Ca<sub>6</sub>Co<sub>3</sub>FeO<sub>12</sub> in No. 5 by r²SCAN+U and HSE06 => high-frequency dielectric constant ε<sub>∞</sub> 4.53, RI 2.13, birefringence magnitude 0.327, below-gap reflectance 0.130, electronic polarisability 31.8 Å³ per formula unit, highest infrared-active longitudinal optical mode frequency 676 1/cm
LaMnGaO<sub>5</sub> in No. 55 by HSE06 => high-frequency dielectric constant ε<sub>∞</sub> 4.79, RI 2.19, birefringence magnitude 0.213, below-gap reflectance 0.139, electronic polarisability 12.7 Å³ per formula unit
Sr<sub>3</sub>Al<sub>2</sub>MoO<sub>9</sub> in No. 164 by r2SCAN => high-frequency dielectric constant ε<sub>∞</sub> 4.59, ε<sub>ionic</sub> 20.8, RI 2.14, birefringence magnitude 0.002, below-gap reflectance 0.132, electronic polarisability 22.1 Å³ per formula unit
HfZr<sub>3</sub>O<sub>8</sub> in No. 121 by HSE06 => high-frequency dielectric constant ε<sub>∞</sub> 4.66, RI 2.16, birefringence magnitude 0.105, below-gap reflectance 0.135, electronic polarisability 17.7 Å³ per formula unit
Sr4MoO6 in C2/c by HSE06 => high-frequency dielectric constant ε<sub>∞</sub> 3.98, RI 2.00, birefringence magnitude 0.110, below-gap reflectance 0.111, electronic polarisability 19.9 Å³ per formula unit
Ba2Zn2O2TeSe in P3m1 by HSE06 => high-frequency dielectric constant ε<sub>∞</sub> 4.98, RI 2.23, birefringence magnitude 0.255, below-gap reflectance 0.145, electronic polarisability 26.6 Å³ per formula unit
BaP in No. 189 by r²SCAN and r²SCAN+rVV10 => high-frequency dielectric constant ε<sub>∞</sub> 7.14, ε<sub>ionic</sub> 6.62, RI 2.67, birefringence magnitude 0.376, below-gap reflectance 0.207, electronic polarisability 10.6 Å³ per formula unit
LiO<sub>3</sub> in No. 44 by HSE06 => high-frequency dielectric constant ε<sub>∞</sub> 2.86, RI 1.69, birefringence magnitude 0.454, below-gap reflectance 0.066, electronic polarisability 3.55 Å³ per formula unit